Ag2CuSnTe4 (I-42m), (100) surface, 6.1 Å film / hybrid DFT (HSE06) / calculated band-gap energy: 0.00 eV
Bi1 In4 La3 O12 (No. 6) / DFT (PBEsol) / calculated band-gap energy: 2.87 eV
Ca2 Pd2 Sr1(100) (No. 127), 7.9 Å thick film / r²SCAN+SOC / calculated band-gap energy: 0.00 eV
C1 Hf4 N1 (No. 65) / OFR2 / calculated band-gap energy: 0.00 eV
Cd1 Hg2 Te3(100) (No. 119), 4.6 Å thick film / hybrid DFT (HSE06) / calculated band-gap energy: 2.08 eV
Hg2Zn3S5 (Imm2), (100) surface, 5.9 Å film / HISS+SOC / calculated band-gap energy: 3.08 eV
B1 Ir6 Sc2 (No. 225) / hybrid DFT (HSE06) / calculated band-gap energy: 0.00 eV
K1 Rh1 Se2(11-20) (No. 160), 5.7 Å thick film / hybrid DFT (HSE06) / calculated band-gap energy: 0.39 eV